CaSeO3 [R3c] was studied in r2SCAN+U, where its V/N equals 15 Å³ per atom.
Within DFT (r2SCAN), the (111) surface of TiMo₂Si [P4₂/mmc, no. 131] is found to have a surface energy per unit area of 2.7 J/m2.
The (114) surface of Cu₂ZnFeAl₃Te₈ [P4̄2₁m, no. 113] was studied in r2SCAN+rVV10 (remark: may be polar), where its surface energy per unit area equals 0.6 J/m2.
perovskite strontium hafnium sulfide [Pnma, no. 62] was studied in r2SCANh, where its calculated lowest direct bandgap equals 1.56 eV, its calculated Eg (with SOC) equals 1.56 eV, its density equals 5.28 g cm⁻³ and its E_hull (compound itself excluded from the hull) equals -20 meV/atom.
Ga₂TiS₅ [P2₁/c, no. 14] was studied in r2SCAN+rVV10, where its V/N equals 22 Å³ per atom.
AuSbTe₃ [R3̄m, no. 166] was studied in r2SCAN+rVV10, where its formation energy per atom equals -0.1 eV/atom.
Within r2SCAN+rVV10, SnGeTe₂ [Pm, no. 6] is found to have a bulk elastic modulus of 35 GPa.
K4MnGa3O8(OH)4 [P-4] was studied in DFT (r2SCAN), where its formation energy per atom equals -1.7 eV/atom.
Sc₂SeS₂ [C2/m, no. 12] was studied in DFT (r2SCAN), where its density equals 3.47 g cm⁻³, its E_hull (compound itself excluded from the hull) equals 5 meV/atom and its atomisation energy per atom equals 5.42 eV/atom.
Sc2SbTe3 [P-3m1] was studied in r2SCAN+rVV10, where its formation energy per atom equals -1.1 eV/atom.
Ti₂TcO₆ [P2₁/c, no. 14] was studied in DFT (r2SCAN), where its density equals 5.08 g cm⁻³, its E_hull (compound itself excluded from the hull) equals 7 meV/atom and its atomisation energy per atom equals 6.40 eV/atom.
Within hybrid DFT (HSE06), Sc₂MoO₅ [C2/m, no. 12] is found to have a net magnetic moment μ of 0.0 Bohr magnetons per atom.